With GW (G0W0@r2SCAN), we obtain for a neutral Mn vacancy (site 2 of 2) in LiMnPO₅ [No. 2] (supercell size: 32 atoms) (remark: doubtful) a theoretical largest eigenvalue gap in the neighborhood of the Fermi level of 1.364 eV and a theoretical E_LUMO − E_HOMO of 1.364 eV.
With optB86b-vdW, we obtain for a neutral B interstitial in Ca3Ir4Ge4 [I-43m] (33-atom cell, from the pure elements) (remark: doubtful: it includes the strain energy of another functional's geometry) a formation energy of 0.77 eV.
Calculations on the Rh₄InSn₆(001) surface [No. 121] (thickness t = 14.5 Å) with r²SCAN yield an E_surf of 0.99 J/m^2.
Calculations on the (11-20) surface of RhPt3 [R-3m] (12.4 Å film) with BEEF-vdW yield a WF of 5.37 eV.